First-principles data

When a Pca2_1 ZrO2 (111) slab in vacuum (5 cation layers) (polar c axis, 1×2 supercell, 3 F⁻ adsorbed on the positive surface and as many O replaced by F on the negative surface per 92 Å² cell) is calculated with r2SCAN+rVV10 (remark: not checked against measurements), the mean bond length of O bound to 4 cations (at the polarization's negative face) is 2.19 Å and the mean Bader charge of O bound to 4 cations (at the polarization's negative face) is -1.34 e.
When a free-standing (0001) film of 5 cation layers cut from layered hexagonal (P63/mmc) ZnO (indexed on a 3.4 × 3.4 × 4.4 Å cell, bare) is calculated with r2SCAN+rVV10 (remark: not checked against measurements), the mean bond length of O bound to 4 cations (at the surface) is 2.04 Å and the mean Bader charge of O bound to 4 cations (at the surface) is -1.26 e.
We ran r2SCAN+rVV10 on an unsupported (100) nanosheet of 8 cation layers taken from cubic rock-salt MgO (Fm-3m) (cell: 2×2, cell area: 35 Å², HF uptake: 4 per face per cell) (remark: not checked against measurements; it may have no barrier to the lower form; sensitive to the arrangement of H; only metastable) and found that its mean bond length of O bound to 4 cations (at the face with the lower vacuum level) is 2.00 Å, its mean Bader charge of O bound to 4 cations (at the face with the lower vacuum level) is -1.58 e, its mean bond length of O bound to 5 cations (at the face with the lower vacuum level) is 2.08 Å, its mean Bader charge of O bound to 5 cations (at the face with the lower vacuum level) is -1.64 e, its mean bond length of H2O bound to 1 cation (at the face with the lower vacuum level) is 2.03 Å and its mean Bader charge of H2O bound to 1 cation (at the face with the lower vacuum level) is -0.04 e.
We ran r2SCAN+rVV10 on a Pca2_1 HfO2 (111) slab in vacuum (5 cation layers) (polar along c, each face carrying 2 × 2 F in place of 2 O per 45 Å²) (remark: not checked against measurements; it may have no barrier to the lower form; only metastable) and found that its mean bond length of O bound to 4 cations (at the polarization's negative face) is 2.18 Å and its mean Bader charge of O bound to 4 cations (at the polarization's negative face) is -1.34 e.
When an antipolar Pbca Hf0.5Zr0.5O2 (100) slab in vacuum (6 cation layers) (indices based on a 10.0 × 5.2 × 5.1 Å unit cell, layered Hf/Zr ordering, 3 adsorbed H2O per face, 27 Å² surface cell) is calculated with r2SCAN+rVV10 (remark: not checked against measurements; some molecules are loosely bound and turn easily; sensitive to the arrangement of H), the mean bond length of O bound to 4 cations (at the face with the lower vacuum level) is 2.17 Å, the mean Bader charge of O bound to 4 cations (at the face with the lower vacuum level) is -1.34 e, the mean bond length of OH bound to 1 cation (at the face with the lower vacuum level) is 2.02 Å, the mean Bader charge of OH bound to 1 cation (at the face with the lower vacuum level) is -0.66 e, the mean bond length of OH bound to 2 cations (at the face with the lower vacuum level) is 2.15 Å and the mean Bader charge of OH bound to 2 cations (at the face with the lower vacuum level) is -0.68 e.